First-principles data

formula; symmetry; case; theory; remark; electron affinity [eV]; measured
Ga3As2Sb(100); C2; 6.2 Å thick film; HSE06@PBE; -; 4.6; -
TiSiO4(100); Cmmm; 9.4 Å thick film; WC; -; 6.8; -
ZnSiN2(11-20); R3m; 9.3 Å thick film; PBE+D3(BJ); -; 4.3; -
KInTe2(101); I4/mcm; 11.3 Å thick film; SCAN; -; 3.5; -
CdHgZnTe3(010); Imm2; 9.0 Å thick film; HSE06; -; 3.6; -
rock-salt TlBr(110); Fm-3m; 9.3 Å thick film; HSE06@PBE; -; 2.5; -
corundum-type In2O3(0001); -; 7.4 Å thick film; PBE+D3(BJ); -; 4.8; In2O3 (Ia-3): electron affinity = 4.3 eV
In2CO(11-20); P3m1; 7.4 Å thick film; revPBE+D3(BJ); -; 4.7; -
PtSeTe; -; sheet; GGA-PBEsol; doubtful; 4.6; -
SnPbGe2(11-20); R3m; 4.5 Å thick film; GGA-PBE; -; 4.1; -
CdGeP2 chalcopyrite(110); -; 8.1 Å thick film; GGA-PBEsol; -; 4.5; CdGeP2 (chalcopyrite, I-42d): electron affinity = 3.98 eV
Mg2Zn2S3Se(11-20); P3m1; 3.9 Å thick film; r²SCAN; -; 2.9; -